First-principles data

r2SCAN on HSE06 geometries predicts that a substitutional Cr impurity at the Si site (Cr_Si) in sinoite (disilicon dinitride oxide) (charge -1, spin 3/2, about C1 symmetry, nucleus: Si with 1 O at 1.63 Å and 3 N at 1.67 to 1.74 Å, 3.06 Å from the atom with the most spin) (remark: the isotropic part lacks core polarization) has an isotropic hyperfine constant a(²⁹Si) of -8.73 MHz and a ²⁹Si anisotropic hyperfine parameter b (with A∥ = a + 2b) of -0.79 MHz.

HSE06 hybrid DFT predicts that Se on Si's site next to interstitial H in diamond cubic Si (space group Fd-3m) (charge 0, spin 1/2, about C3v symmetry, nucleus: Si with 3 Si at 2.34 to 2.35 Å and 1 Se at 2.45 Å, with the most spin, mean of 3 alike) (remark: the cell is far too small for this state; the isotropic part lacks core polarization) has an isotropic hyperfine constant a(²⁹Si) of -22.8 MHz and a ²⁹Si anisotropic hyperfine parameter b (with A∥ = a + 2b) of -8.07 MHz.

DD-PBE0 on HSE06 geometries predicts that a F–Si defect pair (F_O–Si_Hf) in zircon-type hafnium(IV) silicate (charge +2, spin 1/2, about C1 symmetry, nucleus: Si with 5 O at 1.69 to 1.93 Å and 1 Si at 2.52 Å, part of the defect, 3.15 Å from the atom with the most spin) (remark: the isotropic part lacks core polarization) has an isotropic hyperfine constant a(²⁹Si) of 0.92 MHz and a ²⁹Si anisotropic hyperfine parameter b (with A∥ = a + 2b) of -0.39 MHz.

r2SCAN on HSE06 geometries gives a substitutional F impurity at the C site paired with a substitutional vanadium impurity at the Si site in 4H-carborundum (space group #186) (4H polytype, charge +1, spin 3/2, on the hexagonal site of C and the quasi-cubic site of Si, about C1 symmetry, nucleus: Si with 4 C at 1.85 to 1.89 Å, 3.08 Å from the atom with the most spin) (remark: this charge is never the stable one; a state with opposed spins is lower; the ground state is unsure; the isotropic part lacks core polarization) an isotropic hyperfine constant a(²⁹Si) of -22.4 MHz and a ²⁹Si anisotropic hyperfine parameter b (with A∥ = a + 2b) of -0.73 MHz.

PBEsol on HSE06 geometries predicts that Al on Si's site next to Al on Si's site in β-Si3N4 (space group P63/m) (charge -1, spin 1/2, about Cs symmetry, nucleus: Si with 4 N at 1.69 to 1.75 Å, 4.4 Å from the atom with the most spin, mean of 2 alike) (remark: the isotropic part lacks core polarization) has an isotropic hyperfine constant a(²⁹Si) of 1.08 MHz and a ²⁹Si anisotropic hyperfine parameter b (with A∥ = a + 2b) of -0.12 MHz.

r2SCAN on HSE06 geometries predicts that N on O's site next to interstitial Na in α-quartz SiO2 (space group P3221) (charge -1, spin 1/2, about C1 symmetry, nucleus: Si with 4 O at 1.66 to 1.76 Å, with the most spin) (remark: this charge is never the stable one; the isotropic part lacks core polarization) has an isotropic hyperfine constant a(²⁹Si) of -814 MHz and a ²⁹Si anisotropic hyperfine parameter b (with A∥ = a + 2b) of -37.0 MHz.